DFT results

Crystal & Symmetry & Functional & Formation enthalpy [eV atom⁻¹] \\
\hline
DyHgPb & F-43m & GGA-PBEsol & -0.40 \\